{"compound": "HfZr2S6", "space_group": "P-3m1", "system": "-4.5% biaxial strain in the (0001) plane, other dimensions held", "method": "PET-OMat-S+D3(BJ) (machine-learned potential)", "elastic strain energy [meV/atom]": 80.88, "mean biaxial stress (tension positive) [GPa]": -17.60}
{"compound": "ZnMn3O7", "space_group": "R-3", "system": "+2% biaxial strain in the (0001) plane", "method": "MACE-MPA-0 (machine-learned potential)", "elastic strain energy [meV/atom]": 9.154, "mean biaxial stress (tension positive) [GPa]": 6.243}
{"compound": "body-centered tetragonal zinc(II) oxide", "system": "-2.25% strain along [100], no Poisson relaxation", "method": "PET-OMat-S (machine-learned potential)", "elastic strain energy [meV/atom]": 2.937, "σ (uniaxial, tension positive) [GPa]": -3.169}
{"compound": "KNaTiO3", "space_group": "C2/c", "system": "+3% uniaxial strain along [010]", "method": "PET-OMAD-S (machine-learned potential)", "elastic strain energy [meV/atom]": 3.019, "σ (uniaxial, tension positive) [GPa]": 2.235}